PET-OMat-S (machine-learned potential) gives Rh$_{3}$NiGa$_{2}$ [P$\bar{3}$m1, no. 164] a formation energy from the elements of -0.47 eV per atom.
rMS-RPBEl predicts that NbW$_{4}$MoC$_{6}$ [P$\bar{6}$m2, no. 187] (remark: doubtful: it includes the strain energy of another functional's geometry) has a formation energy from the elements of -0.14 eV per atom.
In the lab, Cu3Zn (phase not stated) shows a formation enthalpy of -30.1 kJ/mol (298 K). HSE06 gives Cu3Zn [Pmm2] (remark: doubtful: it includes the strain energy of another functional's geometry) a formation energy from the elements of -0.05 eV per atom.
PBEsol predicts that ordered Ta$_{0.5}$Nb$_{0.5}$N [Pmma, no. 51] has a formation energy from the elements of -1.29 eV per atom.
r2SCAN+SOC predicts that ZrCu$_{2}$Ga [Fm$\bar{3}$m, no. 225] has a formation energy from the elements of -0.33 eV per atom.
optB88-vdW predicts that Cd$_{3}$SSe$_{2}$ [Cc, no. 9] has a formation energy from the elements of -0.68 eV per atom.
r2SCAN predicts that YIn2ScO6 [P1] has a formation energy from the elements of -2.82 eV per atom.
BEEF-vdW gives Li2HfP2 [P-3m1] a formation energy from the elements of -0.95 eV per atom.
r2SCAN-L gives PtNiAgAl$_{3}$ [P4mm, no. 99] a formation energy from the elements of -0.50 eV per atom.
SevenNet-l3i5 (machine-learned potential) predicts that CaTl2Cl4 [C2/m] has a formation energy from the elements of -1.65 eV per atom.
SevenNet-l3i5 (machine-learned potential) predicts that CuIn$_{3}$N$_{2}$S$_{2}$ [P$\bar{4}$m2, no. 115] has a formation energy from the elements of -0.21 eV per atom.
PBEsol gives ZnVAlO$_{4}$ [Imma, no. 74] a formation energy from the elements of -2.37 eV per atom.
WC predicts that LaPdIn$_{2}$Si [Imm2, no. 44] (remark: doubtful: it includes the strain energy of another functional's geometry) has a formation energy from the elements of -0.56 eV per atom.
PBEsol gives LaGa$_{6}$Pd [P4/mmm, no. 123] a formation energy from the elements of -0.56 eV per atom.
SCAN+rVV10 predicts that TlAuI$_{2}$ [C2/m, no. 12] has a formation energy from the elements of -0.50 eV per atom.
PBEsol gives Sr$_{2}$InRh$_{3}$O$_{8}$ [R3m, no. 160] a formation energy from the elements of -1.51 eV per atom.
LDA gives TiWSi$_{2}$ [Pmn2$_{1}$, no. 31] (remark: doubtful: it includes the strain energy of another functional's geometry) a formation energy from the elements of -0.45 eV per atom.
PET-OMat-S (machine-learned potential) predicts that Co3IrNi [Cm] has a formation energy from the elements of 0.03 eV per atom.
vdW-DF3-opt2 predicts that Pd4SiGe [Imma] has a formation energy from the elements of -0.54 eV per atom.
LDA gives HfNbRuN3 [P312] (remark: doubtful: it includes the strain energy of another functional's geometry) a formation energy from the elements of -1.31 eV per atom.
PET-MAD-S 1.6 (machine-learned potential) predicts that CsBrCl2 [P63/mmc] (remark: doubtful: it relaxed to a cell whose proportions differ from the given one's by over 8%) has a formation energy from the elements of -1.27 eV per atom.
SevenNet-0 (machine-learned potential) gives Ga$_{5}$N$_{2}$As$_{3}$ [R3m, no. 160] a formation energy from the elements of -0.09 eV per atom.
LDA predicts that WVGe$_{2}$Si$_{2}$ [Amm2, no. 38] (remark: doubtful: it includes the strain energy of another functional's geometry) has a formation energy from the elements of -0.27 eV per atom.
PBEsol gives Ba$_{2}$SeF$_{2}$ [I4/mmm, no. 139] a formation energy from the elements of -3.16 eV per atom.
HSE06 gives Ra$_{2}$SO [Imm2, no. 44] a formation energy from the elements of -2.09 eV per atom.
rVV10 gives ordered Cd$_{0.2}$Zn$_{0.8}$Se$_{0.8}$Te$_{0.2}$ [R3m, no. 160] (remark: doubtful: it includes the strain energy of another functional's geometry) a formation energy from the elements of -0.56 eV per atom.
r2SCAN predicts that CaMgSn2O6 [R3] has a formation energy from the elements of -2.38 eV per atom.
HSE06 gives HfZr2NbN4 [P3m1] a formation energy from the elements of -1.62 eV per atom.
r2SCAN gives Sc2Co2MnCuGe4 [C222] a formation energy from the elements of -0.43 eV per atom.
r2SCAN predicts that PdNi$_{2}$Zn [P4/mmm, no. 123] has a formation energy from the elements of -0.16 eV per atom.
PET-OMat-S (machine-learned potential) predicts that Hg$_{3}$HfTi$_{2}$N$_{6}$ [C2/m, no. 12] has a formation energy from the elements of -0.50 eV per atom.
r2SCAN+D3(BJ)-ATM gives B6AsP3Sb2 [P1] (remark: doubtful: it includes the strain energy of another functional's geometry) a formation energy from the elements of -0.09 eV per atom.